DFT results

Formula	System	Theory	Remark	C_Q (e²qQ/h) of ⁷¹Ga [MHz]
a-InGaZnO4 at a low density of 5.24 g/cm³	Ga atom (bonded to 4 O at 1.81 to 1.95 Å), defect-free, quenched sample 6	r²SCAN with semicore states	such values missed their lab check; a learned potential made the glass	25.8